{"formula": "C2Cs2O6Pb", "sg": "R-3m, #166", "xc": "r²SCAN shifted to the HSE06 gap", "no(589 nm)": 1.81, "c-axis refractive index at 589 nm": 1.65}
{"formula": "C12H44Cl12In2N6O4", "sg": "P-1, #2", "xc": "r²SCAN+rVV10 shifted to the HSE06 gap", "refractive index at 40° from [001] at a wavelength of 589 nm": 1.66, "refractive index at 589 nm in a direction 35° from the a axis": 1.66, "n(589 nm) at 26° from the b axis": 1.67}
{"formula": "Ba2PmMoO6", "sg": "C2/m", "xc": "r²SCAN+U shifted to the HSE06 gap", "c-axis refractive index at 589 nm": 2.26, "index of refraction along b at a wavelength of 589 nm": 2.27, "n(589 nm) for E ⊥ bc": 2.31}
{"formula": "AgAlP2S6", "sg": "C2, #5", "xc": "r²SCAN+rVV10 shifted to the HSE06 gap", "index of refraction at 589 nm for light polarized perpendicular to the ab-plane": 2.34, "refractive index along the a axis at 589 nm": 2.79, "index of refraction along b at a wavelength of 589 nm": 2.79}
{"formula": "RbScF4", "sg": "Cmcm", "xc": "r²SCAN shifted to the HSE06 gap", "refractive index along the a axis at 589 nm": 1.42, "index of refraction along b at a wavelength of 589 nm": 1.44, "c-axis refractive index at 589 nm": 1.45}
{"formula": "RbMn3FeO8", "sg": "Cm", "xc": "r²SCAN+U shifted to the HSE06 gap", "refractive index n for 589 nm light polarised nearly normal to the b–c plane": 2.50, "refractive index at 8° from [001] at a wavelength of 589 nm": 2.57, "index of refraction along b at a wavelength of 589 nm": 2.69}
{"formula": "BrClSi", "sg": "Cc, #9", "xc": "r²SCAN+rVV10 shifted to the HSE06 gap", "index of refraction along b at a wavelength of 589 nm": 1.84, "n(589 nm) for E ⊥ bc": 1.92, "c-axis refractive index at 589 nm": 2.06}
{"formula": "C4H8N2O3", "sg": "P21/c, #14", "xc": "r²SCAN+rVV10 shifted to the HSE06 gap", "refractive index at 37° from [001] at a wavelength of 589 nm": 1.51, "refractive index at 589 nm in a direction 52° from the a axis": 1.68, "index of refraction along b at a wavelength of 589 nm": 1.71}
{"formula": "O8P2Tl3Y", "sg": "P-3m1, #164", "xc": "r²SCAN shifted to the HSE06 gap", "no(589 nm)": 2.01, "c-axis refractive index at 589 nm": 1.96}
{"formula": "MgNiO4Pd", "sg": "Imma, #74", "xc": "r²SCAN+U shifted to the HSE06 gap", "refractive index along the a axis at 589 nm": 2.42, "index of refraction along b at a wavelength of 589 nm": 2.58, "c-axis refractive index at 589 nm": 2.64}
{"formula": "BrPoY", "sg": "Pmmn, #59", "xc": "r²SCAN shifted to the HSE06 gap with spin–orbit coupling", "refractive index along the a axis at 589 nm": 3.30, "index of refraction along b at a wavelength of 589 nm": 3.85, "c-axis refractive index at 589 nm": 2.65}
{"formula": "NaFeCmWO6", "sg": "P21, #4", "xc": "r²SCAN+U shifted to the HSE06 gap", "refractive index at 589 nm in a direction 26° from the a axis": 2.34, "index of refraction along b at a wavelength of 589 nm": 2.40, "refractive index at 25° from [001] at a wavelength of 589 nm": 2.42}
{"formula": "AlAuBr3Cl", "sg": "P1, #1", "xc": "r²SCAN+rVV10 shifted to the HSE06 gap", "refractive index at 589 nm in a direction 43° from the a axis": 1.81, "refractive index at 12° from [001] at a wavelength of 589 nm": 1.88, "n(589 nm) at 36° from the b axis": 1.99}
{"formula": "BeBr6K2Pb", "sg": "R3, #146", "xc": "r²SCAN+rVV10 shifted to the HSE06 gap", "no(589 nm)": 1.85, "c-axis refractive index at 589 nm": 1.78}
{"formula": "Cs2F2O5U2", "sg": "C2/m, #12", "xc": "r²SCAN+U shifted to the HSE06 gap", "index of refraction along b at a wavelength of 589 nm": 1.79, "589 nm index of refraction with vibration direction nearly normal to (001)": 1.82, "refractive index at 589 nm in a direction 6° from the a axis": 1.86}
{"formula": "NaNdSSe", "sg": "R3m, #160", "xc": "r²SCAN+rVV10 shifted to the HSE06 gap", "no(589 nm)": 2.53, "c-axis refractive index at 589 nm": 2.36}
{"formula": "AgInMoO5", "sg": "C2/c, #15", "xc": "r²SCAN shifted to the HSE06 gap", "n(589 nm) for E ⊥ bc": 2.05, "c-axis refractive index at 589 nm": 2.11, "index of refraction along b at a wavelength of 589 nm": 2.16}
{"formula": "BiC2LiO6", "sg": "R-3, #148", "xc": "r²SCAN shifted to the HSE06 gap with spin–orbit coupling", "no(589 nm)": 2.11, "c-axis refractive index at 589 nm": 1.84}
{"formula": "YTa6Cl18", "sg": "R-3", "xc": "r²SCAN+rVV10 shifted to the HSE06 gap", "no(589 nm)": 1.69, "c-axis refractive index at 589 nm": 1.78}
{"formula": "Ag2GeHgSe2Te2", "sg": "C2, #5", "xc": "r²SCAN+rVV10 shifted to the HSE06 gap", "refractive index at 589 nm in a direction 21° from the a axis": 3.15, "index of refraction along b at a wavelength of 589 nm": 3.18, "refractive index at 46° from [001] at a wavelength of 589 nm": 3.51}
{"formula": "BaScIrO6", "sg": "P312", "xc": "r²SCAN shifted to the HSE06 gap", "no(589 nm)": 2.47, "c-axis refractive index at 589 nm": 2.43}
{"formula": "BaAl2Si3O4N4", "sg": "Cmc21", "xc": "r²SCAN shifted to the HSE06 gap", "refractive index along the a axis at 589 nm": 1.80, "index of refraction along b at a wavelength of 589 nm": 1.77, "c-axis refractive index at 589 nm": 1.79}
{"formula": "CaH2O12P4", "sg": "P21/c, #14", "xc": "r²SCAN shifted to the HSE06 gap", "refractive index at 589 nm in a direction 38° from the a axis": 1.52, "refractive index at 35° from [001] at a wavelength of 589 nm": 1.53, "index of refraction along b at a wavelength of 589 nm": 1.57}
{"formula": "Cl6GePbRb2", "sg": "P1, #1", "xc": "r²SCAN+rVV10 shifted to the HSE06 gap", "refractive index at 589 nm in a direction 4° from the a axis": 2.10, "n(589 nm) at 58° from the b axis": 2.11, "refractive index at 46° from [001] at a wavelength of 589 nm": 2.24}